Simulation summary

An O atom (bonded to 1 In and 2 Ga; 3.45 Å from the defect) at an O vacancy (charge +2; the missing O was bonded to 1 In, 1 Ga and 1 Zn; nearest metals In at 2.4 Å, Zn at 2.5 Å, Ga at 3.0 Å, Ga at 3.4 Å and Zn at 3.8 Å) in a-InGaZnO4 (low density, 4.75 g/cc) was studied in HSE06 on r2SCAN geometries (remark: such values missed their lab check; a learned potential made the glass; includes a lasting rearrangement of the glass), where its C_Q(¹⁷O) equals 5.29 MHz. The band of the C-C stretch of CH bonded to two C and Hf (2 modes per cell) at the reacting site after the step O-H* + HfCp(NMe2)3 → O-Hf(C5H5)(NMe2)2* + HNMe2 on α-cristobalite SiO2(101) surface with 4.9 single silanol groups per nm² (cell area 1.6 nm²) was studied in rev-vdW-DF2 (remark: such values missed their lab check in r2SCAN+rVV10; the product may have lower forms), where its intensity-weighted mean harmonic frequency equals 1364 cm⁻¹. The reaction SiMe2(nOct)(NMe2) → SiMe2(nOct)* + NMe2* (SiMe2(nOct)(NMe2) = (dimethylamino)dimethyl(octyl)silane) on clean (110) surface of tungsten (1.48 nm² supercell) was studied in r2SCAN+rVV10 (remark: this method missed its lab check on barriers; a lower path may exist; crowded by its periodic images), where its Ea from the adsorbed state equals 0.69 eV and its ΔE‡ relative to the separated reactants equals -1.57 eV. Within B2GP-PLYP-D3(BJ)//ωB97X-D3(BJ), the gas-phase dissociative ionization e⁻ + Ni(CO)2(CNMe) → Ni(CO)2 + CNMe⁺ + 2 e⁻ (CNMe: methyl isocyanide) (remark: not checked against measurements) is found to have a thermochemical onset at 0 K of 13.20 eV. Within ωB97M-V//ωB97X-D3(BJ), gaseous Co(MeCp)2 (name: bis(methylcyclopentadienyl)cobalt) is found to have a cation relaxation energy (E_relaxed − E_neutral geometry) of -0.31 eV and an energy of the optimised anion relative to the vertically formed anion of -0.42 eV. the gas-phase ion-pair formation e⁻ + Rh(EtCp)(C2H4) → Rh(C2H4)⁺ + EtCp⁻ + e⁻ was studied in B2GP-PLYP-D3(BJ)//ωB97X-D3(BJ) (remark: not checked against measurements), where its thermochemical onset at 0 K equals 9.05 eV. The reaction Si-O + NH3 → Si-NH2 + H-O of one molecule with one Si-O bond in P-doped amorphous SiO2 (PSG) with eight Si atoms for every P atom (simulation cell Si32P4O74) (one representative site, d(Si–O) = 1.62 Å, ∠Si–O–Si = 131°, attacked Si bound to 4 O, leaving O to 2 Si) was studied in r2SCAN+rVV10 (remark: the glass is a bond-switching model), where its ZPE(pre-reaction complex) − ZPE(free molecule) − ZPE(empty glass) equals 0.09 eV, its transition-state ΔZPE with respect to the free molecule and the bare glass equals 0.09 eV and its reaction-energy zero-point correction ΔZPE (free gas and pristine glass as reference) equals 0.11 eV. Within B3LYP-D4/C-PCM, the third saddle point along the reaction coordinate for Si–O cleavage by H2F3⁻ in water (SiO2 modeled as a Si(OH)F2-OSiH3 cluster) (3 further explicit waters, etchant at 1 mol/L, associative path; at this point: Si-F forms and H transfer) is found to have a Si(central)–O(leaving) bond length of 1.647 Å, an abs(ν_imag) of 52 cm⁻¹, a r(Si–F, forming) of 2.872 Å and an angle between the forming bond and the leaving-group bond of 179 deg. Within PBEsol on HSE06 geometries, Zr-site La (La_Zr) in m-zirconium dioxide (charge 0, spin 1/2, about C1 symmetry, nucleus: La with 7 O at 2.25 to 2.44 Å, part of the defect, 2.37 Å from the atom with the most spin) (remark: a lower, rearranged state exists) is found to have a spin density integrated over the atom's Voronoi cell of 0.027 electrons. An In atom (neighbours O at 2.18, 2.19, 2.21, 2.24 and 2.26 Å; nearest metal Zn at 3.16 Å; 4.48 Å from the defect) at interstitial H (charge 0; as H on metal; nearest metals Zn at 1.8 Å, Zn at 1.8 Å, Zn at 1.8 Å, In at 2.9 Å and Zn at 3.3 Å) in amorphous oxide with a metal composition of In:Ga:Zn = 5:1:6 was studied in r2SCAN (remark: a learned potential made the glass; the structure isn't a minimum in HSE06; this form is never the stable one in HSE06), where its s contribution to the local spin moment in the PAW sphere equals -0.002 electrons, its p-orbital spin population in the atom's PAW sphere equals 0.000 electrons and its on-site d spin population (PAW sphere) equals 0.001 electrons. Within r2SCAN, interstitial Mo in a-C:H (36 at.% H) (net charge +1, mean of per-cell minimum-energy sites) (remark: this method missed its lab check; the glass is a bond-switching model) is found to have a shortest interatomic distance from Mo of 2.06 Å. an H-type WSe2/MoSe2 heterobilayer with AbA/CbC stacking (bottom/top) (bottom-up stacking notation, uppercase anions, strained into a commensurate 1×1 cell, clamped-ion calculation with symmetric dual-gate doping and 300 K carriers) was studied in rev-vdW-DF2 with spin-orbit coupling (remark: not checked against measurements), where its electronic free energy relative to AbA BaB stacking with 3×10¹³ holes per cm² equals 25.35 meV per unit cell, its electronic free energy relative to AbA BaB stacking with 1×10¹³ holes per cm² equals 25.20 meV per unit cell, its electronic free energy relative to AbA BaB stacking with 0.3×10¹³ holes per cm² equals 25.23 meV per unit cell, its electronic free energy relative to AbA BaB stacking with no carriers equals 25.26 meV per unit cell, its electronic free energy relative to AbA BaB stacking with 0.3×10¹³ electrons per cm² equals 25.38 meV per unit cell and its electronic free energy relative to AbA BaB stacking with 1×10¹³ electrons per cm² equals 25.64 meV per unit cell.